ωB97M-V//ωB97X-D3(BJ) run on gaseous GaMe(SiCl3), name: methyl(trichlorosilyl)gallium (remark: not checked against measurements) finished: adiabatic ionization potential = 6.42 eV
scalar-relativistic ωB97M-V run on isolated neutral Lu–Os atom pair, collision: head-on, energy: CM frame, electronic state: lowest found (remark: not checked against measurements; lacks spin-orbit coupling, which matters here) finished: r_min at 1 eV = 1.824 Å, r_min at 3 eV = 1.746 Å, r_min at 10 eV = 1.589 Å, r_min at 30 eV = 1.411 Å, r_min at 100 eV = 1.186 Å
RPBE//rev-vdW-DF2 run on CH3C(CH)C(CH)CH3 adsorbed on Ru(10-11) (remark: the same calculation in rev-vdW-DF2 missed its lab check) finished: formation energy relative to CH4(g) and H2(g) = 5.77 eV
DFT-r2SCAN run on In-Ga-O in the amorphous phase (In:Ga at. ratio 2:1), O atom (bonded to 2 In and 1 Ga; 3.93 Å from the defect) at interstitial H (charge +1; as a hydroxyl; nearest metals In at 2.6 Å, In at 2.6 Å, In at 2.9 Å, In at 3.2 Å and Ga at 3.4 Å) (remark: such values missed their lab check; a learned potential made the glass) finished: C_Q(¹⁷O) = 3.51 MHz, electric-field-gradient (EFG) asymmetry η = 0.47
DFT-r2SCAN run on W [Im-3m], under equibiaxial tensile strain in the (100) plane, relaxed along the normal finished: strain along the plane normal under 9.5% biaxial strain = -7.2 %, strain along the plane normal under 10% biaxial strain = -8.5 %
r2SCAN ΔSCF run on MgO [Fm-3m], hafnium substituting for magnesium (Hf_Mg), charge +2, atom: O with 1 Hf at 2.08 Å and 5 Mg at 2.17 Å, 2.1 Å from the defect (remark: such values missed their lab check) finished: O 1s BE shift vs. pristine crystal = 1.54 eV, initial-state contribution to the O 1s core-level shift relative to the perfect crystal = 1.84 eV, final-state term of the O 1s CLS (referenced to the defect-free bulk) = -0.30 eV
DFT-r2SCAN run on Ga2O3 with an amorphous structure, Ga atom (bonded to 4 O; 3.93 Å from the defect) at an O vacancy (charge 0; the missing O was bonded to 2 Ga; nearest metals Ga at 1.3 Å, Ga at 1.6 Å, Ga at 3.0 Å, Ga at 3.5 Å and Ga at 3.7 Å) (remark: such values missed their lab check; a learned potential made the glass; includes a lasting rearrangement of the glass) finished: nuclear quadrupole coupling constant C_Q of ⁷¹Ga = -19.3 MHz, electric-field-gradient (EFG) asymmetry η = 0.40
ωB97X-D3(BJ) run on gaseous CF3CHFCHF2⁺, doublet, cation of: 1,1,1,2,3,3-hexafluoropropane finished: maximum Hirshfeld net spin (α − β) at any one fluorine centre = 0.13, lowest CH group spin population (Hirshfeld) = 0.28, highest spin population of a single CH unit from Hirshfeld analysis = 0.35, Hirshfeld spin density on the carbon bearing no hydrogen atoms = 0.03
r2SCAN+rVV10 run on α-cristobalite SiO2(101) (4.9 single silanols per nm²) with adsorbed PH3, adsorbed as the whole molecule, 0.61 per square nanometre finished: nearest nonbonded approach of adsorbate P to surface H = 2.43 Å, largest change in phosphorus-hydrogen bond length on adsorption = -0.005 Å
ωB97X-D3(BJ) run on the gas-phase addition WO2Cl2 + SiH2Cl2 → WO(SiH2ClO)Cl3 finished: activation entropy at 298 K and 1 bar relative to the separated reactants on the singlet surface = -179.8 J/(mol K), ΔZPVE from the separated reactants to the singlet TS = 3.6 kJ mol⁻¹
DFT-PBEsol run on diffusion of the interstitial H in bulk diamond-cubic Si, charge state 0 (remark: not checked against measurements) finished: barrier to migration = 0.23 eV
HISS run on interstitial hydrogen in amorphous indium gallium oxide (In:Ga = 1:2), mean over sites, Fermi level at the conduction band minimum, against ½H2 (remark: a learned potential made the glass; not checked against measurements) finished: defect formation energy E^f[X^q] for q = +1 = -0.17 eV, DFE in charge state -1 (hydride only in charge state -1) = 0.60 eV
ωB97M-V//ωB97X-D3(BJ) run on gas-phase dissociative ionization e⁻ + SnMe3(CH2SiMe3) → SnMe2(CH2SiMe3)⁺ + CH3 + 2 e⁻ (remark: not checked against measurements) finished: 0 K thermochemical threshold energy = 8.94 eV
HSE06 on r2SCAN geometries run on amorphous mixed oxide of indium, gallium and zinc in the atomic proportions 1:3:2, O atom (of those within 4 Å) whose 1s level changes most at an O vacancy holding two H (charge 0) (remark: such values missed their lab check; a learned potential made the glass; some sites aren't minima in HSE06; some sites include a lasting rearrangement of the glass) finished: 6-site mean of the magnitude of C_Q = eQV_zz/h for O-17 = 4.34 MHz, smallest absolute ¹⁷O NQCC (C_Q) of 6 oxygen sites = 2.78 MHz, ¹⁷O NMR quadrupolar coupling magnitude abs(C_Q), highest of 6 sites = 5.61 MHz, ¹⁷O NQCC (C_Q) magnitude scatter (1σ, N = 6 sites) = 1.07 MHz
r2SCAN+rVV10 run on HfO2, o-phase, Pbca, antipolar, coherent with the (001) plane of the polar phase at -2% biaxial strain, in its own most stable orientation finished: average Bader charge of Hf = 2.73 e, average Bader charge of O = -1.36 e
ωB97M-V/SMD//B3LYP-D4 with no outer waters and a literature proton hydration energy run on aqueous complexation equilibrium Sb(OH)4⁻ + H⁺ + Cl⁻ = SbCl(OH)3⁻ + H2O (remark: not checked against measurements, and ωB97M-V/SMD's mean absolute error on binding constants is 8.1 log units) finished: log Keq at 25 °C = 16.9, standard Gibbs free energy of reaction at 25 °C = -96.6 kJ mol⁻¹
PBEsol on r2SCAN geometries run on Ni3Ga [Pm-3m], glide on (111) with slip vector 1/2[1-10], cut between adjacent atomic planes with a spacing of 2.04 Å (remark: not checked against measurements) finished: unstable SFE with both in-plane and out-of-plane relaxation = 441 mJ/m²
HSE06 on r2SCAN+rVV10 geometries run on non-polar orthorhombic (Pbcn) HfO2 with Ti on 18.8% of the cation sites, stress-free, one quasi-random Hf26Ti6O64 cell (remark: not checked against measurements) finished: offset of the highest occupied level from that of the polar Pca2_1 phase, aligned at the anions = -0.34 eV, conduction band edge relative to that of the polar Pca21 phase, with levels aligned at the anions = 0.25 eV
r2SCAN+rVV10 run on Mg substituting for Al at the 180° domain wall on (10-10) in wurtzite AlN, zigzag inversion domain wall IDB*, defect charge -1, one defect in every 93 Å² of wall plane finished: shortest Mg bond length at the most stable site at the domain wall = 1.99 Å, Bader charge of Mg at its most stable site at the domain wall = 1.69 e, shortest bond length of Mg in the energetically favored domain = 2.01 Å, Bader charge of Mg in its preferred domain = 1.69 e
ωB97M-V/SMD//B3LYP-D4 run on second intermediate formed during Si–N scission of the Si3N4 model cluster Si(OH)F2-NHSiH3 by HF2⁻ in water, 3 further explicit waters, etchant at 1 mol/L, associative path; at this point: adduct finished: Si-N Wiberg bond order (bond to the leaving group) = 0.44, IAO partial charge of the central Si = 1.99 e, net atomic charge of the leaving N from IAO population analysis = -0.96 e
transition-state theory on r2SCAN+rVV10 run on amorphous Si3N4 with 4.3 NH2 and 4.3 NH per nm², reaction N-H* + HfCp(NMe2)3 → N-Hf(C5H5)(NMe2)2* + HNMe2 (HfCp(NMe2)3 = (cyclopentadienyl)tris(dimethylamido)hafnium) at a full inhibitor layer of benzenethiol (bound by PhSH + NH2* → C6H5S* + NH3; 3.4 per nm²), 1.16 nm² cell, gas at 10 Pa (remark: not checked against measurements; from a constrained structure, not a true saddle; its edge-sharing tetrahedra may be unusually reactive; one patch of a glass that a learned potential made; the final products' energy is unknown; the slab has a lower form; with estimated vibrations) finished: log10 of the net rate per site in s⁻¹ at 150 °C, ignoring competing reactions = -80.6, log10 of the net rate per site in s⁻¹ at 250 °C, ignoring competing reactions = -66.0, log10 of the net rate per site in s⁻¹ at 350 °C, ignoring competing reactions = -56.1
B2GP-PLYP-D3(BJ)//ωB97X-D3(BJ) run on gas-phase DEA pathway of C2F5CN with CF2CN⁻ as the ionic fragment and CF3 as the neutral fragment, parent molecule: pentafluoropropionitrile (remark: not checked against measurements) finished: 0 K thermochemical threshold energy = 1.70 eV
PBEsol ΔSCF on r2SCAN geometries run on 4H-SiC, defect pair of oxygen substituting for carbon and a carbon monovacancy (O_C–V_C), 4H polytype, charge +2, on the C site with 4 Si at 1.89 Å and the C site with 4 Si at 1.88 to 1.90 Å, atom: Si with 2 C at 1.93 Å and 1 Si at 2.36 Å, 1.4 Å from the defect (remark: such values missed their lab check; the frozen core may make Si's shifts 10 to 20% too large) finished: Si 2p BE shift referenced to the same crystallographic site in the pristine host = 0.40 eV, Si 2p binding energy minus its site-averaged value in the defect-free lattice = 0.42 eV
DFT-r2SCAN run on Al [Fm-3m], cleavage through a sheet of Y on Al sites in the (111) plane, 3.63 Y per nm² or 1 per 4 primitive cells of the plane, neutral cell, cut between atomic planes 2.30 Å apart, with Y on the relaxed surface after cleaving finished: q_Bader(Y) = 1.28 e, shortest Y-Al interatomic distance = 2.899 Å, signed perpendicular distance Δz of Y above the outermost atom of the host = 0.67 Å